a-Ga-Zn-O (cation ratio Ga:Zn = 1:5), Zn atom (bonded to 5 O; 3.45 Å from the defect) at an O vacancy holding two H (charge 0; as two H on metals; the missing O was bonded to 1 Ga and 3 Zn; nearest metals Ga at 1.6 Å, Zn at 2.1 Å, Zn at 2.2 Å, Zn at 3.0 Å and Zn at 3.5 Å) | r2SCAN (remark: such values missed their lab check; a learned potential made the glass; includes a lasting rearrangement of the glass) | C_Q(⁶⁷Zn): -9.9 MHz | electric-field-gradient (EFG) asymmetry η: 0.89